DFT results

[rev-vdW-DF2] Cu(CH₃N(CH₃)CH₂C(CH₃)O)(ads) on Cu(111) (remark: this method missed its lab check): E_form (ref. Cu(s), CH₄(g), H₂O(g), NH₃(g), H₂(g)) = 4.73 eV
[DD-PBE0] Cl_O defect in a-In-Ga-O (In/Ga = 1/1), O site originally coordinated by three Ga at 1.85, 1.88 and 2.04 Å, Fermi level at the CBM, relative to ½Cl₂ and ½O₂ (remark: a learned potential made the glass; not checked against measurements; one site in one model): charged-state formation energy (q = +1) = 2.61 eV
[HSE06 hybrid DFT] single hydrogen atom at an oxygen vacancy site in amorphous In-Ga-Zn oxide, cation ratio In:Ga:Zn = 1:1:4, Fermi level at the CBM, ½O₂ and ½H₂ as reference states, averaged over 3 sites with 1 Ga and 2 Zn as nearest neighbors (remark: a learned potential made the glass; not checked against measurements; some of its traps are shallow in r2SCAN, and may ionise in a larger cell): charged-state formation energy (q = -1) = 4.70 eV
[optB88-vdW//rev-vdW-DF2] MoO(OH)Br₂ on Si-terminated tetragonal MoSi₂(112) (remark: the same calculation in rev-vdW-DF2 missed its lab check; the surface itself rearranges): formation energy (reference phases: Mo(s), HBr(g), H₂O(g), H₂(g)) = -4.30 eV
[rev-vdW-DF2] BHOC(CH₃)(CHC(CH₃)(O)) adsorbed on the Ir(111) surface (remark: this method missed its lab check; some starts fell apart, so it may be short-lived): formation energy referenced to gas-phase BH₃, H₂O, CH₄ and H₂ = 1.93 eV
[HSE06 hybrid DFT] F on O's site in amorphous InGaZnO4 (cooled at 270 K/ps), at an O site originally bonded to Zn at 1.93 Å, In at 2.06 Å, In at 2.13 Å, Fermi level at the conduction band minimum, against ½F2 and ½O2 (remark: a learned potential made the glass; not checked against measurements; one site in one model): charged-state formation energy (q = +1) = -1.54 eV, charged-state formation energy (q = -1) = 0.63 eV
[optB88-vdW//rev-vdW-DF2] CH₃NC(CH₃)(O)NCH₃ on Ru(0001) (remark: the same calculation in rev-vdW-DF2 missed its lab check): formation energy referenced to gas-phase CH₄, NH₃, H₂O and H₂ = 3.07 eV
[r2SCAN meta-GGA] interstitial hydrogen near the interface between amorphous Al₂O₃ and the underlying amorphous In₃GaZn₂O₈, host a-In₃GaZn₂O₈, depth from interface 1: 2.1 Å, bonded neighbors: 1 O at q = +1, 1 In and 1 Zn at q = -1, Fermi level: VBM of a-In₃GaZn₂O₈, reservoir: H₂ molecules (remark: one site in one model; not checked against measurements): ΔHf (q = -1) = 2.51 eV
[DD-PBE0] interstitial fluorine in amorphous indium gallium zinc oxide (In:Ga:Zn = 4:1:1), fluoride when the charge is -1, F bridging In, In and Zn at 2.16, 2.27 and 2.41 Å respectively, Fermi level at the CB minimum, μ_F taken from ½F₂ (remark: a learned potential made the glass; not checked against measurements; one site in one model): charged-state formation energy (q = -1) = -3.49 eV
[RPBE//rev-vdW-DF2] Al(CH₃)Cl on Rh(111) (remark: the same calculation in rev-vdW-DF2 missed its lab check; some starts fell apart, so it may be short-lived): formation energy (reference phases: Al(s), CH₄(g), HCl(g), H₂(g)) = -1.61 eV
[r2SCAN+rVV10//rev-vdW-DF2] Ta(CH3O) adsorbed on Si-terminated TaSi2(10-12) (remark: the same calculation in rev-vdW-DF2 missed its lab check): formation energy (reference phases: Ta(s), CH₄(g), H₂O(g), H₂(g)) = -0.43 eV
[r2SCAN+rVV10//rev-vdW-DF2] Ti(CH3C(CH2)CH3)CpCl2 adsorbed on Al-terminated γ-TiAl(110) (remark: the same calculation in rev-vdW-DF2 missed its lab check; the slab's lower magnetic state isn't used): formation energy (reference phases: Ti(s), CH₄(g), HCl(g), H₂(g)) = 5.25 eV
[RPBE//rev-vdW-DF2] SiOC(CH₃)(CHC(CH₃)(O)) adsorbed on the Mo(110) surface (remark: the same calculation in rev-vdW-DF2 missed its lab check; some starts fell apart, so it may be short-lived): formation energy referenced to gas-phase CH₄, H₂O, SiH₄ and H₂ = 5.14 eV
[HISS] model 2 of the a-SiO₂/a-InGaZnO₄ interface with a nearby oxygen vacancy, at a depth of 3.0 Å in amorphous SiO₂ from interface 2, 2-fold coordinated by Si, EF = E_VBM of a-InGaZnO₄, relative to molecular O₂ (remark: one site in one model; a nearby site is lower; a lower state of another sort isn't counted; not checked against measurements): ΔHf (q = 0) = 5.69 eV
[HSE06 hybrid DFT] F_O defect in a-In-Zn-O (In/Zn = 2/1), O site whose first shell was In (2.11, 2.14, 2.16 Å) and Zn (2.39 Å), electron chemical potential at the CBM, atomic chemical potentials set by ½F₂ and ½O₂ (remark: a learned potential made the glass; not checked against measurements; one site in one model; includes a lasting rearrangement of the glass): charged-state formation energy (q = -1) = 0.07 eV
[RPBE//rev-vdW-DF2] CHCHO on W(110) (remark: the same calculation in rev-vdW-DF2 missed its lab check): formation energy E_f with respect to gaseous CH₄, H₂O and H₂ = 1.86 eV